First-principles data

r2SCAN meta-GGA run on a stack of amorphous HfO2 between W(110) electrodes with 6.2 more O per nm², interface 2 (remark: one small model of the interface; the same calculation in HSE06 failed its lab check) finished: metal–dielectric conduction band offset (CBO) relative to EF = 1.00 eV
r2SCAN meta-GGA run on a-SiO2 film with Ru(0001) top and bottom electrodes and 1.1 × 10¹⁴ extra O atoms/cm², interface number 1 (remark: one small model of the interface; the same calculation in HSE06 failed its lab check) finished: metal–dielectric conduction band offset (CBO) relative to EF = 3.07 eV
r2SCAN meta-GGA run on a-HfO2 sandwiched between two Ru(0001) electrodes, interface number 1 (remark: one small model of the interface; the same calculation in HSE06 failed its lab check) finished: metal–dielectric conduction band offset (CBO) relative to EF = 1.87 eV
LAK run on a-SiO2 sandwiched between two Pt(111) electrodes, interface number 1 (remark: one small model of the interface; run without spin; the same calculation in HSE06 failed its lab check) finished: metal–dielectric conduction band offset (CBO) relative to EF = 3.20 eV
r2SCAN meta-GGA run on a-SiO2 film with Mo(110) top and bottom electrodes and 1.8 × 10¹⁴ extra O atoms/cm², interface number 1 (remark: one small model of the interface; the same calculation in HSE06 failed its lab check) finished: metal–dielectric conduction band offset (CBO) relative to EF = 2.70 eV
r2SCAN meta-GGA run on stack of monoclinic HfO2(001) between TaN(001) electrodes, interface number 2 (remark: one small model of the interface; the same calculation in HSE06 failed its lab check) finished: metal–dielectric conduction band offset (CBO) relative to EF = 0.44 eV
LAK run on a stack of amorphous HfO2 and amorphous SiO2 between TiN(001) electrodes with 1.7 more O per nm², interface 1 (with the amorphous HfO2) (remark: one small model of the interface; the same calculation in HSE06 failed its lab check) finished: metal–dielectric conduction band offset (CBO) relative to EF = 1.10 eV